## threefold-coordinated C atom (Si_3≡C•) near the interface of SiO2 on polar 4H-SiC faces, 0.8 Å into the 4H-SiC from interface 2, the C face, (000-1), of 4H-SiC against SiO2, total charge +1, reaction: among the atoms of C-H + H in a bond of the channel, a step that breaks C-H and Si-H and forms C-H and C-Si
r2SCAN + harmonic transition-state theory results
remark: one path at one site in one model; a more direct path may be much lower; the products have a lower arrangement; only H's modes are counted; no tunnelling; the same calculation in HSE06 missed its lab check
kinetic isotope effect on the reverse rate constant, k_H/k_D, at 125 °C: 2.5
kinetic isotope effect on the reverse rate constant, k_H/k_D, at 400 °C: 1.9

## a Si dangling bond (backed by three Si) near the interface of SiO2 on Si0.75Ge0.25(001) strained to Si, 0.8 Å into the Si0.75Ge0.25 from interface 2, total charge +1, reaction: Si-H + H on an anion → bare Si + H2
r2SCAN + harmonic transition-state theory results
remark: one path at one site in one model; the H2 is bound to the site; only H's modes are counted; no tunnelling; the same calculation in HSE06 missed its lab check
kinetic isotope effect on the reverse rate constant, k_H/k_D, at 125 °C: 1.8
kinetic isotope effect on the reverse rate constant, k_H/k_D, at 400 °C: 1.8

## oxygen vacancy (V_O) close to the interface between amorphous SiO2 and amorphous InGaZnO4 (model 2), 5.4 Å into the amorphous SiO2 from interface 1, total charge 0, reaction: Si-Si + H2S → Si-SH + H-Si
r2SCAN + harmonic transition-state theory results
remark: one path at one site in one model; an end point may not be fully relaxed; more than one step, with one saddle converged; only H's modes are counted; no tunnelling; not checked against measurements
kinetic isotope effect on the reverse rate constant, k_H/k_D, at 125 °C: 2.4
kinetic isotope effect on the reverse rate constant, k_H/k_D, at 400 °C: 1.8

## near-interface As dangling bond backed by Al, Ga and In (one each) in an Al2O3 on As-terminated In0.5Ga0.5As(001) stack, 1.0 Å into the In0.5Ga0.5As from interface 2, the lower As-terminated (001) face of In0.5Ga0.5As against Al2O3, total charge +1, reaction: As-H → bare As + H in a nearby bond
r2SCAN + harmonic transition-state theory results
remark: one path at one site in one model; the bonds that change differ from those named; an end point may not be fully relaxed; more than one step, with one saddle converged; the products have a lower arrangement; only H's modes are counted; no tunnelling; not checked against measurements
kinetic isotope effect on the reverse rate constant, k_H/k_D, at 125 °C: 2.3
kinetic isotope effect on the reverse rate constant, k_H/k_D, at 400 °C: 1.8

## an O vacancy near the interface of amorphous Al2O3 on amorphous InGaZnO4, 2.0 Å into the amorphous Al2O3 from interface 2, total charge +2, reaction: H in the O vacancy + H on a nearby anion → the vacancy + H2
r2SCAN + harmonic transition-state theory results
remark: one path at one site in one model; may include a change elsewhere in the stack; an end point may not be fully relaxed; only H's modes are counted, with one too many at the saddle; no tunnelling; not checked against measurements
kinetic isotope effect on the reverse rate constant, k_H/k_D, at 125 °C: 1.0
kinetic isotope effect on the reverse rate constant, k_H/k_D, at 400 °C: 1.2

## a Si dangling bond (backed by three O) near the interface of SiO2 on Si(001) (model 2), 2.6 Å into the amorphous SiO2 from interface 1, total charge 0, reaction: Si-H + H2O → Si-OH + H2
r2SCAN + harmonic transition-state theory results
remark: one path at one site in one model; the products have a lower arrangement; only H's modes are counted; no tunnelling; not checked against measurements
kinetic isotope effect on the reverse rate constant, k_H/k_D, at 125 °C: 1.5
kinetic isotope effect on the reverse rate constant, k_H/k_D, at 400 °C: 1.7